Calculated properties

Within r²SCAN+rVV10, a slab model of the orthorhombic Pbcn Hf0.5Zr0.5O2 (011) surface (free-standing, 8 cation layers) (hkl relative to a 4.9 Å × 5.7 Å × 5.2 Å cell, alternating Hf and Zr cation planes, unpassivated) (remark: this method missed its lab check) is found to have an expansion (+) or contraction (−) of the 7–8 cation layer spacing relative to bulk (numbering starts at the face with the higher vacuum level) of -19.2 %.

a freestanding HfO2 membrane with (112) faces and 8 cation layers, derived from the tetragonal P42/nmc polymorph (indexing cell 3.6 × 3.6 × 5.2 Å, biaxial strain: +1.5%, adsorbates: none) was studied in r²SCAN+rVV10 (remark: this method missed its lab check; it may have no barrier to the lower form; only metastable), where its expansion (+) or contraction (−) of the 7–8 cation layer spacing relative to bulk (numbering starts at the face with the higher vacuum level) equals -23.1 %.